DFT results

In5Al3As8 (#160), N_As defect (site 3 of 8), site fraction 1/24
functional: DFT (r2SCAN)
lattice constant a: 4.161 Å
lattice constant c: 81.93 Å
mean distance from the doped site to its 4 nearest neighbours: 2.119 Å
change in volume per atom: -2.601 %

ZnBr2(110) (#122), film thickness 8.2 Å
functional: DFT (r2SCAN)
mean distance to the nearest neighbour: 2.350 Å
distance between the film's outermost nuclei: 7.100 Å
shortest distance between two atoms: 2.242 Å

V3PdCu (I4mm), neutral Pd vacancy, 25-atom cell, from the pure elements
functional: DFT (PBEsol)
defect formation energy: 2.06 eV

Si2GeC3 (Cm)
functional: DFT (r2SCAN)
volume: 10.8 Å³ per atom

HfAuAl (#157), neutral He_i defect, vs. pure elements, 27 atoms/cell
functional: PET-MAD-S 1.6 (machine-learned potential)
defect formation energy: 2.62 eV

PbSn4Se5 (#12), neutral Pb_Se defect (next to 2 Pb and 4 Sn), vs. pure elements, 30 atoms/cell
functional: DFT (LDA)
remark: doubtful: it includes the strain energy of another functional's geometry
defect formation energy: 2.01 eV

Mn2PtCu (F222)
functional: DFT (PBEsol)
remark: not the ground state
volume: 13.3 Å³ per atom

Sc2Rh5ZnB2 (P4/mbm)
functional: WC
density of states within about 0.4 eV of the Fermi level: 0.367 states/eV per atom

Mg9In2Sn (#123), neutral In_i defect, 24-atom supercell
functional: GAM
density of states within about 0.4 eV of the Fermi level: 0.409 states/eV per atom

Hf3Zr3AlBi2 (#189)
functional: DFT (r2SCAN)
density of states within about 0.4 eV of the Fermi level: 0.361 states/eV per atom

Ti3Pd7(100) (#12), film thickness 6.9 Å
functional: hybrid DFT (HSE06)
remark: doubtful: it includes the strain energy of another functional's geometry
surface energy: 1.95 J/m²

L12 Fe3Ga (#221), Co_Fe defect, site fraction 1/24
functional: DFT (PBEsol)
density of states within about 0.4 eV of the Fermi level: 0.680 states/eV per atom
spin polarisation near the Fermi level: -24.05 %
net spin moment of the cell: 54.42 μB
largest spin moment on one atom: 2.387 μB

W5Mo3 (#123), neutral v_W defect (site 1 of 3), Mo-rich environment, 32 atoms per supercell
functional: optB88-vdW
remark: doubtful: it includes the strain energy of another functional's geometry
defect formation energy: 2.78 eV

In5GaP6 (Cm), neutral In vacancy (site 4 of 5), 36-atom cell
functional: hybrid DFT (HSE06)
remark: doubtful: the moment doesn't fit the electron count, so bands are partly filled on this k-mesh
calculated widest gap near the Fermi level: 0.586 eV
calculated gap between filled and empty levels: 0.000 eV
net spin moment of the cell: 1.752 μB
largest spin moment on one atom: 0.473 μB

IrCoCuAl(110) (#216), film thickness 6.2 Å
functional: vdW-DF
net moment: 0.39 μB per atom

PtIn2, (101) film, about 11 Å thick
functional: hybrid DFT (HSE06)
remark: doubtful
density of states within about 0.2 eV of the Fermi level: 0.368 states/eV per atom

HfTiSnS6 (#8)
functional: r²SCAN+rVV10
volume: 21.8 Å³ per atom

BaRh4SO7 (R-3m), far pair
functional: DFT (LDA)
calculated widest gap near the Fermi level: 0.822 eV
calculated gap between filled and empty levels: 0.026 eV

Au2ZnAl2(010) (#59), film thickness 10.8 Å
functional: r²SCAN+rVV10+SOC
remark: doubtful: it includes the strain energy of another functional's geometry
surface energy: 1.29 J/m²

HfSnS2Se2 (P-3m1), Sb substituting for Sn, 1 in 4
functional: r²SCAN+D3(BJ)
lattice constant a: 3.710 Å
lattice constant c: 12.13 Å
mean distance from the doped site to its 6 nearest neighbours: 2.640 Å
change in volume per atom: 0.670 %

In6GaAlN8 (#8), neutral v_In defect (site 6 of 6), 32-atom supercell
functional: hybrid DFT (HSE06)
calculated widest gap near the Fermi level: 0.639 eV
calculated gap between filled and empty levels: 0.639 eV
net spin moment of the cell: 3 μB
largest spin moment on one atom: 0.699 μB

Si27PC4 (#1), dopants close together
functional: MACE-MPA-0 (machine-learned potential)
interaction energy of the pair (negative for attraction): 0.335 eV

In4AlP2Sb3(100) (#5), film thickness 9.7 Å
functional: HSE12s+SOC
ionization potential: 4.58 eV

Zr2TiIn (#123), neutral v_Zr defect, vs. pure elements, 32 atoms/cell
functional: SevenNet-0 (machine-learned potential)
defect formation energy: 1.97 eV

Ti3Rh3Pt3Cu2Pd (P-1)
functional: PET-OMat-S (machine-learned potential)
energy of formation: -0.69 eV per atom

hexagonal Pt2Si, Ni_Pt defect (11-fold site), 5.56% Ni substitution
functional: hybrid DFT (HSE06)
density of states within about 0.4 eV of the Fermi level: 0.143 states/eV per atom

TaP(100) (#109), film thickness 6.6 Å
functional: r²SCAN+SOC
work function: 4.95 eV

chalcopyrite CuInTe2, Sb_Cu defect, site fraction 1/8
functional: PBE0
remark: doubtful
net spin moment of the cell: 0.000 μB

Li2TeS3 (P21/c), (010) surface, 17.0 Å film
functional: DFT (r2SCAN)
ionization potential: 6.53 eV

YNi4Ga6 (#187), neutral Ni_Ga defect (12-fold site), vs. pure elements, 33 atoms/cell
functional: hybrid DFT (HSE06)
remark: doubtful: it includes the strain energy of another functional's geometry
defect formation energy: 0.75 eV

HfPtAl(10-10) (#189), film thickness 6.1 Å
functional: DFT (r2SCAN)
calculated band gap: 0.00 eV

MgTiPdIn (P4mm)
functional: DFT (PBEsol)
density of states within about 0.4 eV of the Fermi level: 0.796 states/eV per atom
shear modulus (Hill average): 35.75 GPa
Young's modulus (Hill average): 93.80 GPa
elastic constant C11: 113.6 GPa
elastic constant C12: 65.75 GPa
elastic constant C13: 71.22 GPa